Calculated properties

clean Si(001)-(2×1) apart from the reaction site, reaction Al(CH3)2* → AlCH3* + CH3* (decomposition of an adsorbed fragment; the group's CH3 moves to a surface Si atom that is three or more bonds from its site, and its Al atom bonds to a surface Si atom that is two bonds from its site) at the two atoms of one dimer (Si-Al(CH3)2 and Si-CH3), lateral cell area of 2.36 nm² | transition-state theory on HSE06-D3(BJ)//r²SCAN+rVV10 (remark: r2SCAN+rVV10 missed its lab check on barriers; a state with two lone dangling bonds may have a lower, spin-polarized form; the reference surface relaxed to a lower form) | log10 of the rate constant in s⁻¹ at 400 °C 10.3 | log10 of the rate constant in s⁻¹ at 600 °C 10.7 | log10 of the rate constant in s⁻¹ at 800 °C 11.0 | log10 of the rate constant in s⁻¹ at 1000 °C 11.1
Cl-terminated Si$_{0.5}$Ge$_{0.5}$(100)-(2×1) surface with one Cl per dimer atom, etch step (*Ge)(*Si)GeCl2 + Cl(g) → (*Ge)GeCl3 + *Si• (Cl• breaking the Ge-Si back bond, from the Ge side; once the site has reacted with 1 Cl2), at a site where one Ge atom starts bonded to Cl at 2.18, Cl at 2.27, Si at 2.44, Ge at 2.53 Å, 1.22 nm² cell | transition-state theory on HSE06-D3(BJ)//r²SCAN+rVV10 (remark: this method missed its lab check on barriers; includes the strain of a crowded layer; one random arrangement of the alloy; semilocal DFT tends to lower or remove radicals' barriers; the path was followed in a higher electronic state; the saddle may be that of another motion) | log10(k/s⁻¹) from the adsorbed state at 25 °C 6.9 | log10(k/s⁻¹) from the adsorbed state at 250 °C 9.2 | log10(k/s⁻¹) from the adsorbed state at 600 °C 10.4
low-cristobalite SiO$_2$(101) carrying 4.9 single (Q³) SiOH groups per 100 Å², reaction O-Ta(NMe2)4* → O-TaH(NMe2)3* + MeN=CH2 (β-hydride elimination; following O-H* + Ta(NMe2)5 → O-Ta(NMe2)4* + HNMe2; the grafted Ta is bonded to one O of the surface), lateral cell size 1.63 nm² | transition-state theory on HSE06-D3(BJ)//r²SCAN+rVV10 with a ωB97M-V cluster correction (remark: not checked against measurements; a lower path may exist; the products lie above the transition state; the saddle may be that of another motion) | log₁₀(k/s⁻¹) for barrier crossing at 100 °C -8.9 | log₁₀(k/s⁻¹) for barrier crossing at 200 °C -4.2 | log₁₀(k/s⁻¹) for barrier crossing at 300 °C -1.1 | log₁₀(k/s⁻¹) for barrier crossing at 400 °C 1.0
β-Si3N4(0001) with 6.0 NH2 and 6.0 NH per nm², reaction N-H* + Al(OMe)3 → N-Al(OMe)2* + MeOH (first ligand exchange), 1.50 nm² cell | transition-state theory on HSE06-D3(BJ)//r²SCAN+rVV10 (remark: r2SCAN+rVV10 missed its lab check on barriers; a higher saddle may lie on the way; a lower path may exist) | log10(k/s⁻¹) from the adsorbed state at 100 °C -8.5 | log10(k/s⁻¹) from the adsorbed state at 200 °C -4.3 | log10(k/s⁻¹) from the adsorbed state at 300 °C -1.6 | log10(k/s⁻¹) from the adsorbed state at 400 °C 0.2
Ge(111), with one H on each top Ge atom, etch step (*Ge)SiF3 → *GeF + SiF2(g) (SiF2 leaving), 1.25 nm² cell | transition-state theory on HSE06-D3(BJ)//r²SCAN+rVV10 (remark: r2SCAN+rVV10 missed its lab check on barriers; the products lie above the transition state; the saddle may be that of another motion) | log10(k/s⁻¹) for barrier crossing at 25 °C -32.9 | log10(k/s⁻¹) for barrier crossing at 250 °C -12.6 | log10(k/s⁻¹) for barrier crossing at 600 °C -1.8